{"formula": "Ga3AlP4", "sg": "P-43m, no. 215", "case": "interstitial Zn atom, ordered phase of the alloy", "xc": "HSE06 hybrid DFT", "Zn–P nearest-neighbour bond length for charge +2 [Å]": 2.39}